DD-PBE0 run on interstitial O at the Σ5 (310)[001] symmetric tilt grain boundary in diamond-cubic Si, q = 0, 1 solute atom per 0.94 nm² (remark: not checked against measurements) finished: minimum segregation energy over all sites, relative to an interstitial site in bulk Si (negative if bound) = -0.53 eV